Simulation summary

a-InGaZnO4 at a low density of 4.75 g/cm³, In atom (with a share of the trapped electrons; neighbours O at 2.15, 2.15 and 2.22 Å; nearest metal Zn at 2.67 Å; 3.53 Å from the defect) at interstitial H (charge -1; as a hydroxyl; nearest metals Zn at 2.4 Å, In at 2.5 Å, Zn at 2.5 Å, Zn at 2.9 Å and Ga at 3.1 Å); r2SCAN ΔSCF (remark: not checked against measurements; a learned potential made the glass; metals trap two of the electrons, and in HSE06 such forms are almost never as stable as charge +1; without the cell's charged background, about 0.2 eV higher per unit of positive charge); In 3d XPS binding energy shift vs. the mean over In atoms in the defect-free film -0.27 eV